{"compound": "lanthanum-doped Hf0.5Zr0.5O2 in the polar Pca2_1 phase, La on 6.25% of cation sites with compensating V_O on 1.56% of O sites", "system": "(001) film, 0% biaxial strain, Hf15Zr15La2O63 SQS cell, homogeneous polarization switching via the tetragonal phase", "method": "DFT-LDA", "remark": "not checked against measurements; the tetragonal structure is distorted", "ferroelectric switching barrier [meV per formula unit]": 50.4, "energy offset of the reversed-polarization state from the starting state, without dopant migration [meV per formula unit]": 37.9, "spontaneous polarization Ps (half the switched charge along c) [μC/cm2]": 48.1}
{"compound": "amorphous In-Ga-Zn oxide (In:Ga:Zn = 2:1:1)", "system": "O atom (bonded to 3 In and 1 Zn; 3.06 Å from the defect) at interstitial H (charge -1; as a hydroxyl; nearest metals In at 2.5 Å, In at 2.7 Å, Zn at 2.8 Å, Zn at 2.8 Å and In at 2.9 Å)", "method": "HSE06 on r²SCAN geometries", "remark": "such values missed their lab check; a learned potential made the glass; the structure isn't a minimum in HSE06; metals trap two of the electrons, and in HSE06 such forms are almost never as stable as charge +1; includes a lasting rearrangement of the glass; the sign means little, as η is near 1", "C_Q(¹⁷O) [MHz]": 3.11}
{"compound": "c-elemental silicon", "system": "N(Si), charge state +1", "method": "r2SCAN meta-GGA", "on-site IFC of N (isotropic) [eV/Å²]": 9.2}
{"compound": "ordered Sc0.125Al0.875N", "space_group": "Cm", "system": "As(Al), ordered alloy, Wyckoff position 2a, coordinated by 4 N at an average distance of 1.91 Å, chemical potentials referenced to the elemental phases", "method": "HSE06 hybrid DFT", "remark": "not checked against measurements", "defect formation energy with EF halfway between the VBM and CBM [eV]": 5.16, "equilibrium charge state for a mid-gap Fermi level [e]": 2, "energy of formation for net charge +2 with the electron chemical potential at the VBM [eV]": -0.21, "energy of formation for net charge 0 with the electron chemical potential at the VBM [eV]": 5.82, "energy of formation for net charge -2 with the electron chemical potential at the VBM [eV]": 14.28, "energy of formation for net charge -4 with the electron chemical potential at the VBM [eV]": 24.66}
{"compound": "aqueous cleavage of the Si-O bond of SiF3-OSO2OH (a cluster model of SiO2 in sulfuric acid) by F⁻", "system": "3 additional explicit H₂O, etchant at 1 mol L⁻¹, associative reaction path", "method": "B3LYP-D4/C-PCM", "remark": "this method missed its lab check", "increase in Gibbs energy at 25 °C across the pair of points setting the barrier in ωB97M-V [kJ mol⁻¹]": 20.9}
{"compound": "a free-standing (001) film of 6 cation layers cut from polar orthorhombic (Pca21) HfO2", "system": "polar axis c, 1×2 cell, with 2 × (OH⁻ added on the positive face and H⁺ added on the negative face), doped with 1 Al for Hf and 1 F for O per 52 Å² cell, dopants in the outermost cation layer at the polarization's positive face", "method": "r²SCAN+rVV10", "remark": "not checked against measurements", "solution energy (taking up corundum and HF and giving off monoclinic HfO2 and H2O) [eV per Al]": -1.353}
{"compound": "step in which adsorbed MoCl5 and adsorbed SiI3 react to give adsorbed MoCl4 and adsorbed SiClI3 on Si-terminated Mo3Si(110)", "method": "r²SCAN+rVV10//rev-vdW-DF2", "remark": "this method puts whole depositions too far uphill", "reaction energy with each species adsorbed separately [eV]": -0.02}
{"compound": "Y2MgGe2", "space_group": "P4/mbm", "system": "r2SCAN-relaxed structure", "method": "LAK + Boltzmann transport with a constant mean free path", "remark": "the same calculation in r2SCAN missed its lab check", "Hall carrier density at 295 K from the absolute value of the average Hall coefficient [×10²² cm⁻³]": 1.54, "μH(295 K) per nm of mean free path [cm2/V·s]": 1.16}
{"compound": "gas-phase dissociative electron attachment e⁻ + SeH(tBu) → SeH⁻ + tBu", "method": "B2GP-PLYP-D3(BJ)//ωB97X-D3(BJ)", "remark": "not checked against measurements", "thermochemical threshold at 0 K [eV]": 0.43}
{"compound": "diamond (111) (H-terminated apart from the reacting site)", "system": "reaction C2H2(g) → C2H2* (addition to dangling bonds; one C atom bonds to each site) at two neighbouring top atoms (bare C and bare C), slab model with a 0.88 nm² lateral cell", "method": "r²SCAN+rVV10", "remark": "its electronic state is in doubt", "C-C distance at the transition state (a bond that the reaction forms, shorter of two) [Å]": 2.65, "C-C distance at the transition state (a bond that the reaction forms, longer of two) [Å]": 2.70, "lower bound on the magnitude of the imaginary frequency at the transition state [cm⁻¹]": 186}
{"compound": "conversion of ZnF* + H* to Zn* + HF* over the ruthenium (0001) surface", "method": "harmonic transition-state theory on rev-vdW-DF2", "remark": "this method missed its lab check on barriers; the saddle is only one stage's, and another may be higher; DFT didn't follow the whole path", "log10 k_fwd (s⁻¹ per site, unit coverages) at 200 °C": 2.5, "log10 k_fwd (s⁻¹ per site, unit coverages) at 300 °C": 4.3, "log10 k_fwd (s⁻¹ per site, unit coverages) at 400 °C": 5.6, "log10 of the site-normalized backward rate constant in s⁻¹ at unit coverages, 300 °C": 12.2}
{"compound": "surface step IrCl3* + H* → IrCl2* + HCl* on the (111) face of iridium", "method": "harmonic transition-state theory on RPBE//rev-vdW-DF2", "remark": "only an estimate, as no saddle converged", "log10 k_fwd (s⁻¹ per site, unit coverages) at 200 °C": 4.5, "log10 k_fwd (s⁻¹ per site, unit coverages) at 300 °C": 6.2, "log10 k_fwd (s⁻¹ per site, unit coverages) at 400 °C": 7.4}
{"compound": "gallium zinc oxide (amorphous, 2 Ga per 1 Zn)", "system": "Zn atom (neighbours O at 1.95, 1.96, 1.97, 2.11 and 2.50 Å; nearest metal Zn at 2.90 Å; 4.11 Å from the defect) at an O vacancy (charge +1; the missing O was bonded to 2 Ga and 2 Zn; nearest metals Ga at 1.8 Å, Zn at 2.1 Å, Ga at 2.4 Å, Zn at 2.5 Å and Ga at 3.4 Å)", "method": "LAK on r²SCAN geometries", "remark": "a learned potential made the glass; this form is never the stable one in HSE06", "s-channel spin population in the atom's projector augmented-wave sphere [electrons]": 0.003, "p-projected spin density integrated over the atomic PAW sphere [electrons]": 0.003, "local d spin magnetization in the PAW sphere [electrons]": 0.001}
{"compound": "amorphous InGaZnO4 (cooled at 270 K/ps)", "system": "O atom (bonded to 1 In and 2 Ga; 2.69 Å from the defect) at an O vacancy holding two H (charge +2; as one H on metal and a hydroxyl; the missing O was bonded to 1 In, 1 Ga and 2 Zn; nearest metals Ga at 1.8 Å, In at 2.1 Å, Zn at 2.4 Å, Zn at 2.5 Å and In at 3.5 Å)", "method": "LAK on r²SCAN geometries", "remark": "such values missed their lab check; a learned potential made the glass", "C_Q(¹⁷O) [MHz]": 5.47}
{"compound": "splitting of Rh(CH2CHCH2)2* into Rh(CH2CHCH2)* + CH2CHCH2* on the mixed aluminum/rhodium-terminated RhAl(110) surface", "method": "optB88-vdW//rev-vdW-DF2", "remark": "this method puts whole depositions too far uphill", "reaction energy with each species adsorbed separately [eV]": -0.01}
{"compound": "free-standing (0001) film of 5 cation layers cut from layered hexagonal (P63/mmc) AlN", "system": "Miller indices referred to a 3.3 × 3.3 × 4.1 Å cell, clean surface", "method": "HSE06 on r²SCAN+rVV10 geometries", "remark": "not checked against measurements", "surface formation energy (mean of both faces) [J/m2]": 0.9, "energy relative to bulk wurtzite (P63mc) [meV per cation]": 434.7, "energy of the crystal that it was cut from relative to the bulk wurtzite (P63mc) phase [meV per cation]": 227.8, "absolute difference in E_vac between the top and bottom surfaces [eV]": 0.00}
{"compound": "the reaction Mo(cyclo[CCHCHCHCH])(CO)2(NO)* → Mo(CO)2(NO)* + cyclo[CCHCHCHCH]* on Mo(110)", "method": "harmonic transition-state theory on rev-vdW-DF2", "remark": "this method missed its lab check on barriers; the barrier may be far too high, as the path may not begin at the reactant's lowest pose; DFT didn't follow the whole path", "log10 of the site-normalized backward rate constant in s⁻¹ at unit coverages, 300 °C": -9.5}
{"compound": "α-quartz silicon(IV) oxide", "system": "Hf(Si)-H(i) complex, charge state +1", "method": "r2SCAN meta-GGA", "Bader partial charge q on one oxygen atom lying 0.9 Å from the defect center [e]": -1.46, "Bader partial charge q on one oxygen atom lying 2.1 Å from the defect center [e]": -1.40, "Bader partial charge q on one silicon atom lying 2.6 Å from the defect center [e]": 3.22, "Bader partial charge q on one oxygen atom lying 2.7 Å from the defect center [e]": -1.41, "Bader partial charge q on one oxygen atom lying 2.9 Å from the defect center [e]": -1.41, "Bader partial charge q on one oxygen atom lying 3.0 Å from the defect center [e]": -1.61}
{"compound": "gas-phase dissociative ionization e⁻ + In(MeCp)Me2 → In(MeCp)Me⁺ + CH3 + 2 e⁻", "method": "r²SCAN-D4//ωB97X-D3(BJ)", "remark": "not checked against measurements", "thermochemical threshold at 0 K [eV]": 8.10}
{"compound": "β-Si3N4(0001) with 6.0 NH2 and 6.0 NH per nm²", "system": "band of the rock of CH3 bonded to N (mixed with the rock of CH3 bonded to C; the higher in wavenumber of 2 such; 3 modes per cell) at the reacting site after the step N-H* + Hf(NEtMe)4 → N-Hf(NEtMe)3* + HNEtMe, 1.5 nm² cell", "method": "DFT (PBEsol)", "remark": "not checked against measurements; the product may have lower forms; rough, from few k-points", "infrared intensity per cell, sum of the two in-plane polarizations [km/mol]": 240}
{"compound": "the gas-phase dissociative electron attachment e⁻ + SiH2(OiPr) → SiH2 + OiPr⁻", "method": "CCSD(T)//ωB97X-D3(BJ)", "remark": "not checked against measurements", "thermochemical threshold at 0 K [eV]": 1.98}
{"compound": "Ni(CO)4 adsorbed on the (111) face of NiSi terminated by both nickel and silicon and already bearing 2.6 silicon adatoms per square nanometer", "system": "slab area 1.16 × 10⁻¹⁴ cm² per cell", "method": "RPBE//rev-vdW-DF2", "remark": "the same calculation in rev-vdW-DF2 missed its lab check on clean surfaces", "Ead (negative = bound) [eV]": 0.20}
{"compound": "amorphous In-Ga-Zn oxide (In:Ga:Zn = 1:3:2)", "system": "O atom (bonded to 2 Ga and 1 Zn; 3.81 Å from the defect) at an O vacancy holding one H (charge -1; as H on metal; the missing O was bonded to 2 In and 1 Ga; nearest metals Ga at 1.8 Å, In at 1.8 Å, In at 2.0 Å, Ga at 3.2 Å and Ga at 3.2 Å)", "method": "LAK on r²SCAN geometries", "remark": "such values missed their lab check; a learned potential made the glass; it may ionize in a larger cell; metals trap two of the electrons, and in HSE06 such forms are almost never as stable as charge +1", "C_Q(¹⁷O) [MHz]": 4.91}
{"compound": "TiN(111), with a full layer of NH in the places of the next N versus methylated amorphous SiO2 (a model of SiOCH), with 2.8 Si-CH3 and 1.4 OH per nm²", "system": "initial uptake of bis(ethylcyclopentadienyl)ruthenium after the inhibitor (dimethylamino)trimethylsilane (100 Pa; a full layer wherever it stays), precursor at 10 Pa", "method": "transition-state theory on r²SCAN+rVV10 (no better than guessing on published processes)", "remark": "this method missed its lab check on sticking probabilities; first steps on ideal surfaces, not a film's selectivity; one patch of a glass that a learned potential made; the slab may have a lower form; this approach missed its lab check on selectivity; uptake on NH-covered TiN may be too low", "log10 of the uptake rate on NH-covered TiN over that on SiOCH (150 °C)": -0.6, "log10 of the uptake rate on NH-covered TiN over that on SiOCH (250 °C)": -1.3, "log10 of the uptake rate on NH-covered TiN over that on SiOCH (350 °C)": -1.5}
{"compound": "Pd-site Tl in amorphous Pd78Cu6Si16", "system": "site-averaged", "method": "RPBE on r²SCAN geometries", "remark": "not checked against measurements; a learned potential made the glass", "substitutional formation energy referenced to bulk Tl and bulk Pd [eV]": 0.72}
{"compound": "the gas-phase dissociative ionization e⁻ + SbO2Cl → SbOCl + O⁺ + 2 e⁻", "method": "B2GP-PLYP-D3(BJ)//ωB97X-D3(BJ)", "remark": "not checked against measurements", "thermochemical threshold at 0 K [eV]": 15.79}
{"compound": "gas-phase dissociation Mo(O)MeCl → Mo(O)Me + Cl", "method": "r²SCAN-D4//ωB97X-D3(BJ)", "remark": "not checked against measurements", "BDE at 0 K [eV]": 4.69}
{"compound": "gas-phase reaction GeMe3(nPr) → GeMe3 + nPr", "method": "r²SCAN-D4//PBE0-D3(BJ)", "enthalpy of bond dissociation at 298 K [kJ mol⁻¹]": 294.6}
{"compound": "Ti (titanium)", "space_group": "P6_3/mmc", "system": "hydrogen atoms inserted at random interstitial positions, concentration of 6.2 per 100 host sites", "method": "DFT (PBEsol)", "r.m.s. atomic displacement √⟨u²⟩ relative to the lattice sites [Å]": 0.04, "largest principal strain against the perfect crystal at equal volume (in any cell, uncertain by up to 2 points) [%]": 0.5, "average number of Ti neighbors per interstitial atom": 6}
{"compound": "the gas-phase dissociative electron attachment e⁻ + Ti(SH)2 → Ti(SH) + SH⁻", "method": "r²SCAN-D4//ωB97X-D3(BJ)", "remark": "not checked against measurements", "thermochemical threshold at 0 K [eV]": 1.51}
{"compound": "splitting of CH2CHCHCCHCH* into co-products CHCHCCHCH* and CH2* on the (111) face of copper", "method": "rev-vdW-DF2", "remark": "this method missed its lab check; the saddle has no imaginary mode on a rigid slab", "activation energy (Ea) relative to the adsorbed reactant state [eV]": 1.55}
{"compound": "SiO2 on 3C-SiC(001)", "system": "Si atom (bonded to 4 O at 1.61 to 1.64 Å; 4.0 Å into the amorphous SiO2 from the interface) in a stack", "method": "PBEsol ΔSCF on HSE06 geometries", "remark": "atoms' shifts narrowly missed their lab check; one small model of the interface; the frozen core made Si's shifts 12% too large in test molecules; includes this model's interface dipole", "core-level Si 2p binding-energy shift (relative to the mean line inside the 3C-SiC) [eV]": 2.61, "initial-state part of the Si 2p shift (relative to the mean line inside the 3C-SiC) [eV]": 1.00, "final-state (screening) part of the Si 2p shift (relative to the mean line inside the 3C-SiC) [eV]": 1.61}